Computed values

Compound  Symmetry  Method  Mean electron effective mass [m_e]
TlCa2AcTe4  P2/m  r2SCAN+rVV10  0.45
C14H16N2O2S4  #14  r2SCAN+rVV10  6.10
Cd3MnSe4  P-43m  r2SCAN+rVV10  0.16
BaFe2Nb2O9 (barium iron niobium oxide)  #42  r2SCAN+U  4.80